Simulation summary

| Compound | Symmetry | Case | Theory | Result |
|---|---|---|---|---|
| CuNiTiW | #99 | substitutional Zr impurity at the Ti site, x_Zr = 12.5% | PBEsol | net spin moment of the cell 0.000 μB; largest spin moment on one atom 0.000 μB |
| La3RhSe2 (110) | #139 | 12.1 Å thick film | HSE06 | density of states within about 0.2 eV of the Fermi level 0.436 states/eV per atom |